At the r2SCAN+D3(BJ) level, Cu8P in I4/mmm shows a density of states within about 0.2 eV of the Fermi level of 0.303 states/eV per atom.
According to PBEsol, a thin (100)-oriented layer of WAgCu (about 11 Å thick) has a density of states within about 0.2 eV of the Fermi level of 0.620 states/eV per atom.
According to mBEEF, cubic IrRh3 in Pm-3m, No. 221 has a density of states within about 0.2 eV of the Fermi level of 1.184 states/eV per atom and a mean Fermi velocity of 5.271 10⁵ m/s.
According to HSEsol, the (10-10) surface of Y4PdZn2Al in R-3m (5.7 Å film) has a density of states within about 0.2 eV of the Fermi level of 0.543 states/eV per atom.
According to MS1, a thin (110)-oriented layer of V5Cr3 (about 8 Å thick, with Mo for the outermost Cr) (remark: doubtful) has a density of states within about 0.2 eV of the Fermi level of 0.773 states/eV per atom.
According to PBEsol, rhombohedral Ni2Cu2Al3 in R3m, No. 160 has a density of states within about 0.2 eV of the Fermi level of 0.536 states/eV per atom, a shear modulus (Hill average) of 57.86 GPa, a Young's modulus (Hill average) of 152.0 GPa, an elastic constant C11 of 201.0 GPa, an elastic constant C12 of 101.0 GPa and an elastic constant C13 of 87.86 GPa.
At the HSE12s level, the (010) face of monoclinic CaNi2In2 in C2/m, No. 12 (11.9 Å film) shows a density of states within about 0.2 eV of the Fermi level of 0.488 states/eV per atom.
According to SOGGA, the (001) face of tetragonal Co3PtNi2 in I4_1/amd, No. 141 (5.3 Å film) has a density of states within about 0.2 eV of the Fermi level of 1.607 states/eV per atom, a spin polarisation near the Fermi level of -76.57 % and a largest spin moment on one atom of 1.963 μB.
At the r²SCAN level, the (11-20) face of hexagonal Ti4SiC2Sb in P-6m2, No. 187 (7.8 Å film) shows a density of states within about 0.2 eV of the Fermi level of 0.459 states/eV per atom.
According to PBEsol, the (100) face of tetragonal YNi2Al2 in I4/mmm, No. 139 (7.9 Å film) (remark: doubtful) has a density of states within about 0.2 eV of the Fermi level of 0.685 states/eV per atom.
According to r²SCAN, the (10-11) surface of Co5Ge3 in P63/mcm (3.7 Å film) has a density of states within about 0.2 eV of the Fermi level of 0.461 states/eV per atom, a spin polarisation near the Fermi level of -6.86 % and a largest spin moment on one atom of 1.924 μB.
At the HSE06 level, the (010) face of orthorhombic NbW in Amm2, No. 38 (9.6 Å film) shows a density of states within about 0.2 eV of the Fermi level of 0.753 states/eV per atom.
According to r²SCAN, the (110) face of tetragonal TiRh8 in I4/mmm, No. 139 (22.8 Å film) has a density of states within about 0.2 eV of the Fermi level of 1.244 states/eV per atom.
At the BEEF-vdW level, monoclinic Ta2RuPt in C2/m, No. 12 shows a density of states within about 0.2 eV of the Fermi level of 0.804 states/eV per atom.
According to r2SCAN+SOC, the (100) face of tetragonal MgZr2In in I4/mmm, No. 139 (4.4 Å film) has a density of states within about 0.2 eV of the Fermi level of 1.521 states/eV per atom.
According to r²SCAN, the (001) face of tetragonal SrMg4Ag2 in P4_2/mnm, No. 136 (11.4 Å film) (remark: doubtful) has a density of states within about 0.2 eV of the Fermi level of 0.441 states/eV per atom.
At the optB88-vdW level, the (110) surface of VRu2Ga in Fm-3m (6.3 Å film) shows a density of states within about 0.2 eV of the Fermi level of 0.934 states/eV per atom.
At the HSE06 level, HfZr2N in Cmc21 shows a density of states within about 0.2 eV of the Fermi level of 0.416 states/eV per atom.
At the PBEsol level, tetragonal CaScTiPt2 in I-4m2, No. 119 shows a density of states within about 0.2 eV of the Fermi level of 0.848 states/eV per atom, a shear modulus (Hill average) of 30.06 GPa, a Young's modulus (Hill average) of 82.53 GPa, an elastic constant C11 of 137.3 GPa, an elastic constant C12 of 89.13 GPa and an elastic constant C13 of 91.96 GPa.
According to HSEsol+SOC, the (11-20) face of rhombohedral LaYPS in R3m, No. 160 (4.0 Å film) (remark: doubtful) has a density of states within about 0.2 eV of the Fermi level of 0.496 states/eV per atom.
According to r²SCAN, a two-dimensional crystal of monoclinic NbW2S3Te3 in Cm, No. 8 (1 layer) has a density of states within about 0.2 eV of the Fermi level of 0.403 states/eV per atom.
According to PBEsol, tetragonal BaRuRhP2 in I-4m2, No. 119 has a density of states within about 0.2 eV of the Fermi level of 0.391 states/eV per atom, a shear modulus (Hill average) of 56.32 GPa, a Young's modulus (Hill average) of 142.4 GPa, an elastic constant C11 of 225.6 GPa, an elastic constant C12 of 90.54 GPa and an elastic constant C13 of 53.22 GPa.
According to LDA, the (110) surface of RhPdZnAl in P4mm (8.5 Å film) has a density of states within about 0.2 eV of the Fermi level of 0.356 states/eV per atom.
According to r2SCAN+D3(BJ)-ATM, hexagonal Cu5In in P-62m, No. 189 has a density of states within about 0.2 eV of the Fermi level of 0.283 states/eV per atom.